First-principles data

Formula  Symmetry  System  Functional  Remark  Result  experiment
HfS8W3  P-6m2  -  DFT-LDA  -  near-Fermi-level density of states (DOS, window half-width ≈ 0.4 eV) 0.111 states/eV per atom  -
P2PbSi  R3m  pressurized to 8 GPa  rVV10  -  a-axis lattice constant 3.578 Å; c-axis lattice parameter 24.15 Å; ρ 5.529 g/cm^3; mean distance to the closest neighbouring atom 2.331 Å; shortest Si–X distance (X in the first shell) 2.191 Å; largest Si–ligand distance in the first coordination shell 2.283 Å  -
RbIn3Se2  P-3m1  on the lattice of RbAu3Se2  GGA-PBEsol  -  lowest optical phonon frequency at Γ (imaginary shown as negative) -99.84 cm^-1  -
CdCu2O4Sn  C2/m  (001) plane strained biaxially by -1%  GGA-PBEsol  doubtful: the gap is so narrow that the bands may be inverted  CBM effective mass 0.48 m_e  -
Cu2GeTe4Zn  I-42m  (001) plane strained biaxially by +1.6%  DFT-LDA  -  volume per atom 25.9 Å³ per atom  -
germanium monotelluride  -  nanosheet, under an in-plane biaxial strain of -1.5%  PET-MAD-S 1.6 (machine-learned potential)  doubtful: it relaxed to a cell whose proportions differ from the given one's by over 8%  energy relative to the unstrained structure 2.923 meV/atom; mean normal membrane stress (tension positive) -0.665 N/m  -
Sr2HfMnO6  P4/mmm  -  GGA-PBEsol  not the ground state; doubtful: it includes the strain energy of another functional's geometry  ΔHf -3.00 eV per atom  -
GeS2Se2Sn  -  nanosheet, uniaxial ε = +2% along the shortest lattice translation  GGA-PBEsol  -  E_vac − E_VBM 5.97 eV  -
Co2FeNi  P4mm  -  revPBE  -  net magnetization 1.64 μB/atom  -
stannite CuGaSe4Zn2  -  -  PBEsol+D3(BJ)  -  volume per atom 21.4 Å³ per atom  -
tetragonal barium titanium oxide  P4mm  -  GGA-PBEsol  doubtful  hole conductivity effective mass (directional harmonic mean) 1.223 m_e  -
NNi3Zn  Pm-3m  -  WC  -  near-Fermi-level density of states (DOS, window half-width ≈ 0.2 eV) 0.674 states/eV per atom  -
La4O4SSe  P2/m  -  DFT-LDA  -  hole conductivity effective mass (directional harmonic mean) 1.199 m_e  -
MoB-type tungsten monoboride  -  -  DFT-LDA  -  near-Fermi-level density of states (DOS, window half-width ≈ 0.2 eV) 0.301 states/eV per atom  -
PbSi6Sn  P-42m  -  GGA-PBEsol  -  lowest optical phonon frequency at Γ (imaginary shown as negative) 54.36 cm^-1  -
L12 Co3Pt  -  -  DFT-LDA  -  near-Fermi-level density of states (DOS, window half-width ≈ 0.2 eV) 1.279 states/eV per atom; ⟨vF⟩ 3.203 10⁵ m/s; spin polarization ratio near the Fermi energy -55.81 %; largest on-site spin moment 1.676 μB  -
Ni2P  P-62m  -3.6% uniaxial strain along [0001]  GGA-PBE  doubtful  energy relative to the unstrained structure 5.107 meV/atom  -
Sn5Se2Te3  R-3m  on the lattice of Ge5Se2Te3  GGA-PBEsol  -  near-Fermi-level density of states (DOS, window half-width ≈ 0.2 eV) 0.126 states/eV per atom  -
inverse spinel magnesium gallate  Imma  -  GGA-PBE  -  volume per atom 10.5 Å³ per atom  -
CrO9W2  Cmmm  -  GGA-PBEsol  doubtful: it includes the strain energy of another functional's geometry  ΔHf -1.94 eV per atom  -
B2MnO6Zr  R-3  -  GGA-PBE  -  volume per atom 10.6 Å³ per atom  -
wurtzite mercuric sulfide  -  -  HSE06 hybrid DFT  -  computed direct band gap 0.153 eV  HgS (P3121): band gap 2.1 eV (red form)
Si5Sn3  P3m1  -  PW91  -  near-Fermi-level density of states (DOS, window half-width ≈ 0.2 eV) 0.069 states/eV per atom  -
Zr2FeSe2S2  Cm  -  GGA-PBE  -  ΔHf -1.21 eV per atom  -